Calculated properties

According to rev-vdW-DF2, CH3CHCH adsorbed on Mo(321) (remark: some starts fell apart, so it may be short-lived) has a shortest interfacial C–Mo bond, adsorbate C to surface Mo of 2.15 Å, a shortest interfacial H–Mo bond, adsorbate H to surface Mo of 2.02 Å, a maximum C–H bond distance in the adsorbate of 1.16 Å and a length of the longest C-C bond within the adsorbed species of 1.53 Å.